We ran ωB97M-V//ωB97X-D3(BJ) on the gas-phase dissociation Pt(MeCp)Me2⁺ → Pt(MeCp)Me + CH3⁺ (remark: not checked against measurements; a ground state's spin is unsure) and found that its ΔE of dissociation at 0 K is 5.59 eV. We ran ωB97M-V//r2SCAN+rVV10 on the reaction HfCl4 → HfCl3* + Cl* at a full inhibitor layer of ethanol (bound by EtOH + OH* → C2H5O* + H2O; 5.9 per nm²), less one molecule per cell, on a-HfO$_{2}$ (6.7 OH/nm²) (1.19 nm² cell) (remark: not checked against measurements; one patch of a glass that a learned potential made; the top may be a constrained point on the way into the layer) and found that its apparent barrier (transition state vs. separated reactants) is -1.40 eV and its change in transition-state energy due to the inhibitor (inhibited − uninhibited, most favorable site on each) is 1.15 eV. We ran harmonic transition-state theory on r2SCAN+rVV10//rev-vdW-DF2 on SiHBr$_{2}$_ads → SiBr$_{2}$_ads + H_ads on silicon-terminated tetragonal MoSi$_{2}$(112) (remark: the same calculation in rev-vdW-DF2 missed its lab check on barriers) and found that its log10 of the rate constant of the forward reaction in s⁻¹ at 200 °C is 5.6, its log10 of the rate constant of the forward reaction in s⁻¹ at 300 °C is 6.7, its log10 of the rate constant of the forward reaction in s⁻¹ at 400 °C is 7.6 and its log10 of the reverse rate coefficient in s⁻¹ per surface site at 300 °C, for unit coverages of the reacting species is 3.7. We ran r2SCAN+rVV10 on free-standing 2H-MoTe$_{2}$ monolayer with an adsorbed Al atom (remark: such values missed their lab check) and found that its (+1/0) level relative to the valence band maximum is 0.81 eV, its (+1/0) level's depth below the conduction band minimum is 0.37 eV, its defect level ε(+1/0) with respect to the vacuum level is -4.27 eV, its (0/−1) level relative to the valence band maximum is 1.34 eV, its (0/−1) level's depth below the conduction band minimum is -0.17 eV and its defect level ε(0/-1) with respect to the vacuum level is -3.73 eV. We ran DFT-PBEsol on a (111)-stacked superlattice of perovskite-structured SrTiO$_{3}$ and CaTiO$_{3}$ (1 and 1 cation planes in turn, stress-free, space group Pmn21, pseudocubic axes a ≤ b ≤ c, single domain at 0 K and fixed strain) (remark: the same calculation in r2SCAN+rVV10 missed its lab check; a very soft mode makes the permittivity uncertain normal to the layers; functionals disagree over twofold along one direction; the cell is polar, so this may be a frozen ferroelectric's response; omits the quantum motion that keeps real SrTiO3 non-polar) and found that its smallest eigenvalue of the static dielectric tensor is 122, its intermediate principal static dielectric constant is 303 and its max. principal static k-value is 1590. When the removal of one surface atom as H2O(g) on OH-terminated α-quartz SiO$_{2}$(0001) (9.7 geminal OH per nm²) after uptake of 2.8 HF per nm² (1.44 nm² cell) is calculated with RPBE//r2SCAN+rVV10 (remark: not checked against measurements; an upper bound), the lowest-energy removal cost among the sites examined, any ligands taken off the surface is 0.28 eV. When an O atom (bonded to 2 Ga at 1.79 to 1.81 Å) in amorphous mixed oxide of indium, gallium and zinc in the atomic proportions 1:2:1 (defect-free, quenched sample 4) is calculated with LAK on r2SCAN geometries (remark: such values missed their lab check; a learned potential made the glass), the ¹⁷O quadrupolar coupling constant C_Q is -5.65 MHz. When oxygen vacancy with incorporated nitrogen near the interface between amorphous HfO$_{2}$ and the amorphous InGaZn$_{4}$O$_{7}$ beneath it (1.8 Å into the amorphous InGaZn4O7 from interface 1) is calculated with HISS (remark: one site in one model; a lower structure may be missing; includes a wider rearrangement of the stack; not checked against measurements), the N binding energy at fixed charge state q = +2 (free-atom reference, positive = bound) is 1.77 eV, the binding energy with respect to atomic N (positive = exothermic binding) at E$_{F}$ = E$_{V}$ of amorphous InGaZn$_{4}$O$_{7}$ is 6.78 eV and the E$_{bind}$ of N (isolated-atom reference, positive = stable against loss of the atom), E$_{F}$ at mid-gap of amorphous InGaZn$_{4}$O$_{7}$ is 3.38 eV. When MoOCl4 adsorbed on a full inhibitor layer of acetic acid (bound by AcOH → C2H3O2* + ½ H2; 5.6 per nm²), less one molecule per cell, on clean TiN(100) (1.78 nm² cell) is calculated with transition-state theory on r2SCAN+rVV10 (remark: not checked against measurements; with estimated vibrations), the molecular desorption activation energy from the local Arrhenius slope at 400 °C is 4.01 eV, the log10 of the pre-exponential factor for molecular desorption in s⁻¹ at 400 °C is 18.9, the log10 of the molecular desorption rate constant in s⁻¹ at 250 °C is -19.8, the log10 of the molecular desorption rate constant in s⁻¹ at 400 °C is -11.1 and the log10 of the molecular desorption rate constant in s⁻¹ at 550 °C is -5.7. When isopropoxodimethylaluminium adsorbed on a full inhibitor layer of bis(dimethylamino)dimethylsilane (bound by SiMe2(NMe2)2 + H* → SiC4H12N* + C2H7N; 1.8 per nm²), less one molecule per cell, on a-Al$_{2}$O$_{3}$ (7.2 OH/nm²) (1.11 nm² cell) is calculated with ωB97M-V//r2SCAN+rVV10 (remark: not checked against measurements; one patch of a glass that a learned potential made; the slab has a lower form), the adsorption energy for molecular (undissociated) adsorption, negative if favorable is -2.57 eV. We ran DFT-r2SCAN on a Ga atom (bonded to 4 O; 3.67 Å from the defect) (the lower in shift of 2 such) at an O vacancy holding one H (charge +1; as H on metal; the missing O was bonded to 2 In, 1 Ga and 1 Zn; nearest metals Ga at 2.0 Å, In at 2.0 Å, In at 2.5 Å, Zn at 2.8 Å and Zn at 3.5 Å) in a-InGaZnO$_{4}$ at a low density of 4.75 g/cm³ (remark: not checked against measurements; a learned potential made the glass; without the cell's charged background, about 0.2 eV higher per unit of positive charge; with the core hole its sign may differ) and found that its Ga 1s binding energy shift without final-state effects, relative to the Ga average in the defect-free film is -0.12 eV and its initial-state Ga 1s core-level binding energy shift relative to the same atom in the defect-free structure is 0.26 eV. We ran r2SCAN-D4//ωB97X-D3(BJ) on the gas-phase dissociation MoCl3(OiPr) → MoCl2(OiPr) + Cl (remark: not checked against measurements) and found that its bond cleavage energy at 0 K is 3.63 eV. When the gas-phase ion-pair formation e⁻ + MeCH=NH → CH2CHNH⁺ (rearranged) + H⁻ + e⁻ (parent molecule: ethanimine) is calculated with PBE0-D3(BJ)//ωB97X-D3(BJ) (remark: not checked against measurements), the minimum energy thermochemically required for the reaction at 0 K is 11.34 eV. When interstitial H near the a-ZrO$_{2}$/a-Al$_{2}$O$_{3}$ interface (0.6 Å into the amorphous Al2O3 from interface 1, bonded to 1 O at charge +1, bonded to 1 Al + 1 Zr at charge -1) is calculated with DFT-HSE06 (remark: one site in one model), the total spin moment in charge state +1 is 0.00 μB, the nearest-neighbor distance of the H atom, to O, charge state +1 is 0.981 Å and the partial charge of the hydrogen atom from intrinsic atomic orbitals, charge state +1 is 0.38 e. When Ir(211) with adsorbed IrF$_{3}$ is calculated with r2SCAN+rVV10//rev-vdW-DF2 (remark: the same calculation in rev-vdW-DF2 missed its lab check; some starts fell apart, so it may be short-lived), the adsorption energy, with more negative values meaning stronger binding is -4.89 eV and the E$_{form}$ (ref. Ir(s), HF(g), H$_{2}$(g)) is 0.60 eV. We ran DD-r2SCAN on interstitial Fe in diamond cubic Si (Fd-3m) (net spin 3 μB at charge +1 and 2 μB at charge 0) (remark: this level is far from its measurements; such values missed their lab check) and found that its vertical emission energy for radiative capture of an electron by the defect in charge state +1 is 0.54 eV, its vertical excitation energy from the defect level to the CBM, initial charge state 0 is 0.73 eV, its vertical optical emission energy, defect to valence band, charge 0 before capture is 0.41 eV and its vertical hole photoionization energy of the defect in charge state +1 is 0.61 eV. When anatase TiO2 with 1 Er for Ti and 1 F for O in 8 formula units (lowest arrangement found, stress-free, space group Cm) is calculated with DFT-PBEsol (remark: not checked against measurements), the lowest zone-centre optical mode frequency (24-atom cell, LO–TO splitting neglected) is 32 cm^-1 and the frequency of the highest zone-center optical mode (24 atoms per cell, no LO/TO splitting) is 812 cm^-1. We ran DFT-r2SCAN on an O atom (bonded to 3 In and 1 Zn; 3.79 Å from the defect) at interstitial H (charge -1; as a hydroxyl; nearest metals Ga at 2.4 Å, In at 2.4 Å, Zn at 2.6 Å, In at 2.8 Å and In at 3.1 Å) in amorphous mixed oxide of indium, gallium and zinc in the atomic proportions 10:1:1 (remark: not checked against measurements; a learned potential made the glass; metals trap two of the electrons, and in HSE06 such forms are almost never as stable as charge +1; includes a lasting rearrangement of the glass; without the cell's charged background, about 0.2 eV higher per unit of positive charge; with the core hole its sign may differ) and found that its O 1s binding energy shift without final-state effects, relative to the O average in the defect-free film is 0.39 eV and its initial-state O 1s core-level binding energy shift relative to the same atom in the defect-free structure is 0.23 eV. We ran DFT-r2SCAN on substitutional Ge_(1−x)Ga_x (Fd-3m, x = 3.12%, [Ga] = 1.4×10²¹ cm⁻³) (periodic array of neutral dopants, at the undoped r2SCAN lattice) and found that its average linear lattice strain if the cell were allowed to relax is 0.004 % and its (Δa/a)/N$_{dopant}$ is 0.03 Å³. When an In atom (neighbours O at 2.01, 2.08 and 2.08 Å; H at 1.83 Å; nearest metal Ga at 3.17 Å; 1.83 Å from the defect) at an O vacancy holding one H (charge -1; as H on metal; the missing O was bonded to 2 In and 2 Zn; nearest metals In at 2.1 Å, Zn at 2.2 Å, Zn at 2.3 Å, In at 2.4 Å and In at 2.8 Å) in amorphous mixed oxide of indium, gallium and zinc in the atomic proportions 4:2:3 is calculated with LAK on r2SCAN geometries (remark: such values missed their lab check, which had only other elements; a learned potential made the glass; it may ionize in a larger cell; metals trap two of the electrons, and in HSE06 such forms are almost never as stable as charge +1; the sign means little, as η is near 1), the ¹¹⁵In quadrupole coupling C_Q (eQV_zz/h) is -150 MHz and the EFG asymmetry parameter η is 0.88. We ran optB88-vdW//r2SCAN+rVV10 on the reaction [C4H7O]* + HfCp(NMe2)3 → NMe2* + [C4H7O]Hf(C5H5)(NMe2)2* (HfCp(NMe2)3 = (cyclopentadienyl)tris(dimethylamido)hafnium) at a full inhibitor layer of butanal (bound by butanal → C4H7O* + ½ H2; 3.8 per nm²) on Ru(0001) (clean surface) (1.57 nm² cell) (remark: not checked against measurements; an unconfirmed saddle) and found that its apparent barrier (transition state vs. separated reactants) is 1.86 eV and its barrier height measured from the adsorbed state is 2.82 eV. When an O atom (bonded to 1 In, 1 Ga and 2 Zn; 3.53 Å from the defect) at interstitial H (charge +1; as a hydroxyl; nearest metals Zn at 2.5 Å, Zn at 2.6 Å, In at 2.8 Å, Zn at 2.8 Å and Zn at 2.9 Å) in amorphous mixed oxide of indium, gallium and zinc in the atomic proportions 1:1:2 is calculated with HSE06 on r2SCAN geometries (remark: such values missed their lab check; a learned potential made the glass; the sign means little, as η is near 1), the ¹⁷O quadrupolar coupling constant C_Q is -2.68 MHz. When gaseous MoCl3I (name: trichloroiodomolybdenum) is calculated with B2GP-PLYP-D3(BJ)//ωB97X-D3(BJ) (remark: the singlet is spin-contaminated, so the true gap is probably about twice this), the singlet energy relative to the triplet (without ZPE) is 0.34 eV. We ran LDA on r2SCAN geometries on slip by 1/6[11-2] on (111) in Au (Fm-3m) (remark: not checked against measurements) and found that its unstable SFE with out-of-plane relaxation only is 92.7 mJ/m² and its generalised stacking fault energy at complete slip, with relaxation restricted to the normal direction is 32.0 mJ/m².